DFT results

Calculations on a (010) slab of Sc6PtCu5 (#65) (13.6 Å film) with r2SCAN+SOC yield a work function of 3.54 eV.

With SevenNet-l3i5 (machine-learned potential), we obtain for a (110) slab of LaNb2O6 (#12) (14.7 Å film) a surface energy of 0.57 J/m2.

Calculations on a manganese atom occupying a copper lattice site in RhNiCuZn (#216) (1 in 8) with optPBE-vdW yield a density of states within about 0.4 eV of the Fermi level of 1.128 states/eV per atom, a spin polarisation near the Fermi level of -3.44 %, a net spin moment of the cell of 5.494 μB and a largest spin moment on one atom of 3.176 μB.

Calculations on a (110) slab of Ti8Ta (#139) (18.4 Å film) with HSEsol yield a computed band gap of 0.00 eV.

Calculations on Zn2CdHgTe4 (#121) with HSE yield a volume of 32.0 Å³/atom.

Calculations on PdSe2 (#205) with revTPSS (remark: doubtful: it includes the strain energy of another functional's geometry) yield a formation energy of -0.20 eV/atom.

Calculations on a neutral nickel-on-iodine antisite in LiNi2IO6 (#146) (40-atom cell) with r2SCANh (remark: doubtful) yield a computed widest gap near the Fermi level of 1.365 eV.

Calculations on a rhodium atom occupying an iridium lattice site in L12 TaIr3 (#221) (1 in 24) with optB88-vdW yield a density of states within about 0.4 eV of the Fermi level of 0.414 states/eV per atom.

Calculations on Bi substituting for Cd in Cu2CdGeTe4 (I-42m) (1 in 4) with r²SCAN yield a lattice constant a of 6.244 Å, a lattice constant c of 12.05 Å, a mean distance from the doped site to its 4 nearest neighbours of 3.032 Å and a change in volume per atom of 2.415 %.

Calculations on the (010) surface of Hf2CoSi2 (C2/m) (7.7 Å film) with EV93 yield a work function of 3.95 eV.

Calculations on a (110) slab of Y5AuCu4 (#123) (9.8 Å film) with HSE (remark: doubtful: it includes the strain energy of another functional's geometry) yield a surface energy of 1.10 J/m2.

With HSE, we obtain for a neutral silicon vacancy in FeSi-type TcSi (32-atom cell) a density of states within about 0.4 eV of the Fermi level of 0.520 states/eV per atom.

With DFT-LDA, we obtain for a (001) slab of MnCoPt2Ni2 (#10) (12.7 Å film) a magnetic moment of 1.19 μB/atom.

With GGA-PBEsol, we obtain for a (100) slab of SrIn5 (#65) (9.4 Å film) a work function of 3.70 eV.

Calculations on the (11-20) surface of HfTi3Bi2P2 (P3m1) (3.7 Å film) with r2SCAN+D3(BJ)+SOC yield a work function of 4.56 eV.

Calculations on a (100) slab of Ba2CdSb2 (#36) (9.7 Å film) with r²SCAN yield an electron affinity of 2.70 eV.

Calculations on a neutral La-on-Ga antisite (9-fold site) in LaPt6Ga4 (P-6m2) (33-atom cell, from the pure elements) with HSE (remark: doubtful: it includes the strain energy of another functional's geometry) yield a formation energy of 1.60 eV.

Calculations on a neutral Ni vacancy in NiAgIn4 (P4/mmm) (24-atom cell, from the pure elements) with r²SCAN yield a formation energy of 0.75 eV.

Calculations on a neutral indium vacancy (site 1 of 3) in In3Ga5N8 (#6) (32-atom cell) with r2SCAN+D3(BJ)-ATM yield a net spin moment of the cell of 3 μB and a largest spin moment on one atom of 0.684 μB.

With RPA@r2SCAN, we obtain for MgCdS2 (#115) an energy of mixing from CdS and MgS in the F-43m structure of 5.192 meV/atom.

Calculations on a (100) slab of Cs2CuAuI6 (#139) (4.0 Å film) with GGA-PBEsol yield a surface energy of 0.14 J/m2.

With r2SCAN+D3(BJ), we obtain for a neutral antimony-on-arsenic antisite in Sb3AsTe3 (#12) (42-atom cell) a density of states within about 0.4 eV of the Fermi level of 0.167 states/eV per atom.

With GGA-PBEsol, we obtain for YSc2Hf3C6 (#12) a density of states within about 0.4 eV of the Fermi level of 0.466 states/eV per atom.

With HSEsol, we obtain for a (100) slab of CsRbSb2S4 (#5) (11.8 Å film) a computed smallest direct gap of 2.519 eV.

Calculations on Cu2As2ClF9 (#1) (middle pair) with r2SCAN+D3(BJ) (remark: not the ground state; doubtful: the reference from which the result counts may be unsound) yield an interaction energy of the pair (negative for attraction) of -0.274 eV.

Calculations on a two-dimensional (2D) nanosheet of WMoS3Se with PBE0@PBE (remark: doubtful) yield an electron affinity of 3.58 eV.

Calculations on an arsenic atom occupying a phosphorus lattice site in U2PN2 (#164) (1 in 6) with DFT-LDA yield a density of states within about 0.4 eV of the Fermi level of 1.849 states/eV per atom, a spin polarisation near the Fermi level of 22.21 %, a net spin moment of the cell of 6.957 μB and a largest spin moment on one atom of 0.453 μB.

With r²SCAN, we obtain for Mg2AuAg (#123) a density of states within about 0.4 eV of the Fermi level of 0.273 states/eV per atom.

Calculations on a two-dimensional (2D) nanosheet of SiTe (#36) (2 layers) with DFT-LDA yield an ionization potential of 4.71 eV.

Calculations on a neutral Hf vacancy in Sr4HfO6 (R-3c) (44-atom cell, from the pure elements) with r2SCAN+D3(BJ) (remark: doubtful: it includes the strain energy of another functional's geometry) yield a formation energy of 15.15 eV.

With r2SCAN+D3(BJ)-ATM, we obtain for a (11-20) slab of In3GaP2Sb2 (#160) (8.6 Å film) a computed smallest direct gap of 1.381 eV.

With PET-OMat-S (machine-learned potential), we obtain for the (010) surface of Pb3Zn2S2Te3 (Cm) (4.1 Å film) a surface energy of 0.15 J/m2.